When Lu substituting for Y (next to 6 Te) in Y5PtTe4 (space group Fmmm) (1 in 15) is calculated with r²SCAN, the substitutional energy is 0.54 eV.

We ran MACE-MPA-0+D3(BJ) (machine-learned potential) on As replacing S (AsS) in Ba1 In2 S2 Se2 (space group Cccm, #66) (on 1 of 8 sublattice sites) and found that its substitutional energy is 2.09 eV.